DFT results

GeSi₃ [P-4m2, tetragonal], gold incorporated on the silicon sublattice (AuSi), ordered alloy, 2g site coordinated by 2 Si and 2 Ge, mean distance 2.38 Å; r2SCAN (remark: the spin is unsure); unpaired electron number in the q = +1 state: 2; unpaired electron number in the q = 0 state: 1; unpaired electron number in the q = -1 state: 0.0; local magnetic moment on the Au atom in charge state +1, within its PAW sphere: 0.23 Bohr magnetons; local magnetic moment on the Au atom in charge state 0, within its PAW sphere: 0.12 Bohr magnetons